Q: What does r2SCAN give for B(Si)–Zn(Si) in Si-I (charge state -1) (remark: such values missed their lab check; one k-point can split like atoms by about 0.3 eV; the frozen core may make Si's shifts 10 to 20% too large)?
A: The average change in silicon 2p binding energy from its perfect-crystal value for 3 atoms 2.7 Å from the defect center (initial-state approximation) is -0.19 eV, the average change in silicon 2p binding energy from its perfect-crystal value for 3 atoms 3.1 Å from the defect center (initial-state approximation) is -0.90 eV, the average change in silicon 2p binding energy from its perfect-crystal value for 2 atoms 3.9 Å from the defect center (initial-state approximation) is -0.25 eV, the average change in silicon 2p binding energy from its perfect-crystal value for 5 atoms 4.1 Å from the defect center (initial-state approximation) is -0.41 eV, the average change in silicon 2p binding energy from its perfect-crystal value for 3 atoms 4.7 Å from the defect center (initial-state approximation) is -0.10 eV and the average change in silicon 2p binding energy from its perfect-crystal value for 3 atoms 5.0 Å from the defect center (initial-state approximation) is -0.29 eV.

Q: What does r2SCAN give for Ag on Si's site in α-quartz SiO2 [P3221] (charge -1) (remark: such values missed their lab check; the frozen core may make Si's shifts 10 to 20% too large)?
A: The average change in silicon 2p binding energy from its perfect-crystal value for 2 atoms 3.1 Å from the defect center (initial-state approximation) is -1.23 eV and the average change in silicon 2p binding energy from its perfect-crystal value for 2 atoms 3.3 Å from the defect center (initial-state approximation) is -1.26 eV.

Task: estimate the r2SCAN result for O on N's site next to P on Si's site in β-Si3N4 [P63/m] (charge 0, on the N site with 3 Si at 1.73 Å) (remark: such values missed their lab check; the frozen core may make Si's shifts 10 to 20% too large).
Answer: average change in silicon 2p binding energy from its perfect-crystal value for 3 atoms 2.8 Å from the defect center (initial-state approximation) 0.12 eV, Si 2p binding energy shift relative to defect-free bulk in the initial-state approximation (single atom 2.9 Å from the defect centre) 0.14 eV and average change in silicon 2p binding energy from its perfect-crystal value for 2 atoms 3.3 Å from the defect center (initial-state approximation) -0.02 eV

Task: estimate the r2SCAN result for Mg(Si)–Hᵢ in 4H-SiC [P6₃mc] (4H polytype, -1 charge state, Si site with 4 C neighbors at 1.88–1.89 Å) (remark: such values missed their lab check).
Answer: average change in silicon 2p binding energy from its perfect-crystal value for 2 atoms 3.1 Å from the defect center (initial-state approximation) -0.61 eV, mean Si 2p BE shift vs. defect-free bulk in the initial-state approximation (2 atoms 3.3 Å from the defect centre, lower-valued of 2 groups at this distance) -0.62 eV, initial-state Si 2p core-level shift (CLS, binding-energy scale) from pristine bulk for one atom in the shell 3.3 Å from the defect center, higher in value of the shell's 2 site classes -0.53 eV, average change in carbon 1s binding energy from its perfect-crystal value for 2 atoms 3.3 Å from the defect center (initial-state approximation) -0.26 eV, C 1s binding energy shift relative to defect-free bulk in the initial-state approximation (single atom 3.5 Å from the defect centre) -0.19 eV and average change in silicon 2p binding energy from its perfect-crystal value for 2 atoms 3.5 Å from the defect center (initial-state approximation) -0.58 eV

Task: estimate the r2SCAN result for the Hf(Si) defect in zinc blende Si₀.₅Ge₀.₅ (chemically ordered alloy, defect charge 0) (remark: such values missed their lab check; one k-point can split like atoms by about 0.3 eV; the frozen core may make Si's shifts 10 to 20% too large).
Answer: average change in silicon 2p binding energy from its perfect-crystal value for 11 atoms 4.0 Å from the defect center (initial-state approximation) 0.04 eV